Computed values

a single O atom adsorbed on free-standing puckered GeSe monolayer was studied in r2SCAN+rVV10 with spin–orbit coupling (remark: the same atoms are lower as another defect; an unsure charge correction; such values missed their lab check), where its (+2/0) transition level above the valence band equals -0.51 eV, its (+2/0) transition level below the conduction band equals 2.08 eV, its charge-state transition energy E(+2/0) on the absolute vacuum scale equals -5.48 eV, its (0/-2) transition level above the valence band equals 1.13 eV, its (0/-2) transition level below the conduction band equals 0.43 eV and its charge-state transition energy E(0/-2) on the absolute vacuum scale equals -3.83 eV.

Within G0W0 from r2SCAN + r2SCAN relaxation energies, Er on Si's site in 3C-SiC (F-43m) (remark: not converged with the cell's size; not checked against measurements; 4f levels left out) is found to have a (0/-1) acceptor level above the valence band of 1.08 eV.

Within HISS, Li incorporated on the Ga sublattice in gallium nitride (net spin 3 μB at charge +1 and 2 μB at charge 0) (remark: the same atoms are lower as another defect; the spin is unsure; this method missed its lab check) is found to have a (+1/0) donor level above the valence band of 0.41 eV and a (+1/0) donor level below the conduction band of 3.64 eV.

A defect pair of B incorporated on the Si sublattice and a missing O atom in hafnon (hafnium silicate) (in its lowest form at each charge) was studied in r2SCAN (remark: not checked against measurements), where its (+1/0) donor level above the valence band equals 3.96 eV, its ∂(ε(+1/0) − E_VBM)/∂P equals -1 meV/GPa and its pressure derivative of the (+1/0) level depth below the conduction-band minimum equals 26 meV/GPa.